Calculated properties

The band of the antisymmetric deformation of SiH3 bonded to Si (2 modes per cell) at the reacting site after the step SiH3Cl(g) → SiH3* + Cl* (at the two atoms of one dimer (bare Si and bare Si)) on otherwise H-covered Si(001)-2×1 (2.4 nm² cell) was studied in DFT (PBEsol) (remark: the product may have lower forms), where its intensity-weighted centroid of the harmonic frequencies equals 885 cm-1.
Within rev-vdW-DF2, the reaction SiH3CH3* → SiH2CH3* + H* on Si-terminated MnP-type RhSi(011) (axes b < a < c) precovered with 20.2 Rh per nm² (1.58 nm² cell) (remark: this method missed its lab check on clean surfaces' barriers; the saddle has no imaginary mode on a rigid slab; the saddle is mainly another motion than the bond's breaking; further bonds break past the saddle) is found to have a reverse barrier height, E_b,rev, from products at infinite separation on the surface of 2.10 eV and an E_a,app (from the gas-phase reactant) of -1.20 eV.
Ag3Sn in Pmmn (D0a structure, axes b < c < a, in tension along [001], other stresses relaxed) was studied in r2SCAN meta-GGA, where its volume change at 1% tensile strain equals 0.3 %, its volume change at 2.5% tensile strain equals 0.7 %, its volume change at 5% tensile strain equals 1.5 %, its volume change at 7.5% tensile strain equals 2.2 %, its volume change at 10% tensile strain equals 3.2 % and its volume change at 12.5% tensile strain equals 4.3 %.
An H atom (neighbours Ga at 1.61 Å (which has 4 O); nearest O at 2.58 and 2.63 Å) at interstitial H (charge -1; as H on metal; nearest metals Ga at 1.6 Å, Ga at 2.7 Å, Zn at 2.7 Å, Zn at 3.0 Å and Zn at 3.3 Å) in amorphous multicomponent oxide with In, Ga and Zn cations in a mole ratio of 1:2:1 was studied in HSE06 on r2SCAN geometries (remark: such values missed their lab check, which had only other elements; a learned potential made the glass; usually not the lowest form at this charge), where its ²H NMR quadrupolar coupling parameter C_Q equals 0.063 MHz and its η (EFG) equals 0.05.
The (Si(Hf)–Ta(Hf)) defect complex in monoclinic hafnium dioxide (charge -1) was studied in r2SCAN meta-GGA, where its mean QTAIM charge q(O) of 2 atoms 1.4 Å from the centre of the defect equals -1.25 e, its Bader effective charge of an individual O atom at a distance of 2.6 Å from the defect center equals -1.46 e, its q_Bader(O) for one atom 3.0 Å from the defect center (lower of 2 distinct values at this distance) equals -1.33 e, its Bader charge on a single O atom at 3.0 Å from the defect centre, the higher of 2 distinct values there equals -1.26 e, its q_Bader(O) for one atom 3.1 Å from the defect center (lower of 2 distinct values at this distance) equals -1.46 e and its Bader charge on a single O atom at 3.1 Å from the defect centre, the higher of 2 distinct values there equals -1.34 e.
Within HSE06 hybrid DFT, defect complex of an oxygen vacancy and an added nitrogen atom near the a-Al2O3/a-InGaZn4O7 heterointerface (1.0 Å into the amorphous InGaZn4O7 from interface 1) (remark: one site in one model) is found to have a total spin magnetic moment (q = +5) of 0.00 Bohr magnetons, a distance from the N atom to its nearest bonded neighbor, O, in the +5 charge state of 1.207 angstrom and an IAO charge of the N atom, charge state +5 of 0.38 e.
Within rev-vdW-DF2, the band of the C-C stretch of CH bonded to two C and Hf (mixed with the bend of CH bonded to two C and Hf; C-C stretch of CH3 bonded to C; the highest in wavenumber of 3 such; one mode per cell) at the reacting site after the step N-H* + Hf(MeCp)2Me(OMe) → N-Hf(MeCp)2(OMe)* + CH4 on β-Si3N4(0001) (NH2: 6.0 nm⁻², NH: 6.0 nm⁻²) (1.5 nm² cell) (remark: the product may have lower forms) is found to have an average length of the stretching bonds of 1.420 angstrom.
thermal Cu ALD on Cu(111) using Cu(P(CH3)3)(acac) followed by H2O2 (doses: 10 Pa for 2 s then 100 Pa for 10 s, with 5 s purges, acac: acetylacetonate) was studied in a mean-field microkinetic model on RPBE//rev-vdW-DF2 (worse than guessing on published processes) (remark: this model missed its lab check; the model has no sink for the precursor's carbon, so any that stays limits growth; saturation is unsure, as dense layers rebuild the surface; no growth of Cu, with solid Cu2O favoured; that may be false, as this functional puts deposition too far uphill), where its net areal density of Cu atoms added per cycle at 200 °C equals 0.00 atoms/nm² and its net areal density of Cu atoms added per cycle at 300 °C equals 0.00 atoms/nm².
Within rev-vdW-DF2, the band of the bend of OH bonded to La and Si (mixed with the antisymmetric Si-O stretch of O bonded to La and two Si; the highest in wavenumber of 3 such; one mode per cell) at the reacting site after the step La-O-H* + HfCl4 → La-O-HfCl3* + HCl (earlier: LaCp3 binds at O-H and loses Cp as CpH, then H2O replaces the grafted group's Cp with OH, releasing CpH (twice)) on α-cristobalite SiO2(101) with 4.9 single silanols per nm² (1.6 nm² cell) (remark: not checked against measurements; the product may have lower forms) is found to have an out-of-plane IR intensity per cell of 100 km/mol.
Within r2SCAN meta-GGA, interstitial H in amorphous In2O3 (in cells of 150 atoms) (charge -1, as a hydroxyl whose O is bonded to In at 2.12 Å, In at 2.13 Å, In at 2.31 Å, with the next O 1.63 Å from H) (remark: a learned potential made the glass; this method's wavenumbers just missed their lab check) is found to have an O-H stretching frequency in the harmonic approximation of 3100 cm-1, an O–H bond length of 0.994 angstrom and a Bader charge on H of 0.61 e.
Within HSE06 (partly with r2SCAN force constants) + T-matrix, Sb(In) in indium(III) phosphide (InP) (neutral) (remark: not checked against measurements; from a small supercell, whose images affect the defect strongly; the force constants are rough) is found to have a minimum resonant phonon-scattering frequency, sharp or broad, from the phase shifts δ(ω) of 1.3 THz.
interstitial F in a-InGaZnO4 cooled at a rate of 270 K ps⁻¹ (at a site where it rests at charge -1 as a fluoride ion, with F bonded to In at 2.09 Å, In at 2.26 Å, Fermi level at the conduction band minimum, against ½F2) was studied in DD-PBE0 (remark: a learned potential made the glass; not checked against measurements; one site in one model), where its charged-state formation energy (q = -1) equals -4.14 eV.
Within PBE0-D3(BJ) on r2SCAN+rVV10 geometries, the reaction Sn-O + CH3OH → Sn-OCH3 + H-O of one molecule with one Sn-O bond in amorphous SnO2 network (at one 2.09 Å bond picked for a low product, with the attacked Sn bonded to 6 O, and the leaving O to 3 Sn at angles of 106° and 124° to the bond) (remark: the same calculation in r2SCAN+rVV10 missed its lab check on reaction energies; a learned potential made the glass; other bonds change too; the search is unsure in glasses with a metal) is found to have a ΔE_rxn (vs. free molecule + empty glass, negative = favourable) of 0.20 eV.
Within HSE06 hybrid DFT, the (Hf(Zr)–Ta(Zr)) defect complex in monoclinic zirconium oxide (charge 0, spin 1/2, about C1 symmetry, nucleus: Ta with 7 O at 2.01 to 2.24 Å, part of the defect and with the most spin) (remark: transition-metal guests' couplings missed their lab check; the orbital term is left out, and may be large; the isotropic part lacks core polarization; in a test radical the isotropic part was over 25% off the all-electron value) is found to have an axial component b of the ¹⁸¹Ta hyperfine tensor (A∥ = A_iso + 2b) of 79.5 MHz.
Within rev-vdW-DF2, a lone Al adatom on free-standing phosphorene-like (puckered) monolayer SnSe (remark: a carrier spreads over the cell; its spin or shape changed in this method; not checked against measurements) is found to have a binding energy of the free neutral atom to the sheet (positive if bound) of 1.85 eV.
Pca2₁ HfO2 with Sr on 3.12% and Mo on 3.12% of the cation sites (stress-free, one quasi-random Hf30SrMoO64 cell, uniform polarization reversal with oxygen crossing the cation planes, through Pbcm) was studied in r2SCAN+rVV10 (remark: not checked against measurements), where its activation barrier for ferroelectric switching equals 154.8 meV per formula unit, its energy of the switched state relative to the initial state, with the dopant sites unchanged equals 1.6 meV per formula unit and its ½ΔP on switching, c-axis component equals 68.3 μC cm⁻².